Calculated properties

| Crystal | Symmetry | Theory | Electronic permittivity | Refractive index | Birefringence | Reflectance below the gap | Electronic polarisability [Å³ per formula unit] |
|---|---|---|---|---|---|---|---|
| CsSbClF$_{3}$ | No. 121 | HSE06 | 2.66 | 1.63 | 0.175 | 0.058 | 12.2 |